First-principles data

We ran r2SCAN meta-GGA on Rh3CuAl2 (P4/mmm) and found that its lattice constant a is 2.967 Å and its c-axis length is 8.879 Å. When Sn at the As position in As₂BaO₈Zr (C2/m) (1 of 8 replaced) is calculated with MACE-MPA-0+D3(BJ) (machine-learned potential), the ΔE_sub is 1.26 eV.